Computed values

With PET-MAD, harmonic, on a structure that the potential relaxed and DFT didn't, we obtain for LaBiSbO6 (P21/c) a wavenumber of the lowest-lying q = 0 optical phonon computed with an ML potential (negative for an unstable mode) of 47 cm-1, a highest Γ-point phonon frequency without LO-TO splitting (machine-learning potential) of 767 cm-1, a lowest phonon frequency at cell-doubling wavevectors from a machine-learning potential (negative if imaginary) of 32 cm-1, a MLIP minimum phonon frequency ω_min (negative if imaginary, otherwise 0) of 0 cm-1, an upper limit of the phonon spectrum predicted by an ML potential of 776 cm-1 and a ⟨ωph⟩ (ML potential) of 327 cm-1.
Calculations on Ca3TbAlTi3O12 (Pc) with B3LYP yield a cell volume per atom of 11.1 A^3/atom.